trigonal MgAu₂ZnAl (space group P3m1, no. 156) / r2SCAN / interband ε2 (0.5 eV) 20 / interband ε2 (0.75 eV) 6.6 / interband ε2 (1 eV) 12 / interband ε2 (1.25 eV) 19 / interband ε2 (1.5 eV) 13 / interband ε2 (2 eV) 24
NiPtAu (space group I4mm) / r2SCAN / interband ε2 (3 eV) 11 / interband ε2 (5 eV) 5.8
orthorhombic BaInGa₂ (space group Pnma, no. 62) / r2SCAN / interband ε2 (0.5 eV) 35 / interband ε2 (0.75 eV) 24 / interband ε2 (1 eV) 26 / interband ε2 (1.25 eV) 25 / interband ε2 (1.5 eV) 25 / interband ε2 (2 eV) 25
tetragonal ZrTa₃C₄ (space group I4/mmm, no. 139) / r2SCAN / interband ε2 (3 eV) 5.6 / interband ε2 (5 eV) 14